- B20 RuGe (space group P213), +2% uniaxial strain along [111]: HSE12s mean atomic volume 14.1 Å³ per atom
- Ba4CaTe5 (space group I4/mmm): r2SCAN meta-GGA mean atomic volume 42.0 Å³ per atom